Benchmark for Y2MgS4 (Pnma)

Density: calculated: r2SCAN 3.17 g/cm³ | expt.: 3.64 g/cm³ (α, Yb3S4 type, low-temperature modification, X-ray)